First-principles data

pristine InP(110) after adsorption of 2.0 HBr/nm², A = 1.47 nm² per surface cell
functional: r2SCAN+rVV10
remark: from a provisional projection
initial-state average ICOHP of the back bonds to P left unbroken, for surface In that gains 1 added Br neighbors: -4.89 eV
mean ICOHP of the intact In–P back bonds after modification, for surface In bonded to 1 added Br: -4.35 eV